Calculations on Zn2AsI [P-6m2, hexagonal] (at p = 2 GPa) with DFT-PBEsol yield a change in volume of -3.346 %.